DFT results

Mg2Ge2N3Cl3 (R3) by SevenNet-0 (machine-learned potential) => atomic volume 15 A^3/atom